Computed values

gaseous ScH(iPr)2, name: hydridodiisopropylscandium by ωB97X-D3(BJ) → centre-to-ligand Sc–H distance 1.865 Å, centre-to-ligand Sc–C distance 2.131 Å, C–Sc–C interatomic angle 122 degrees, angle subtended at Sc by C and H 119 degrees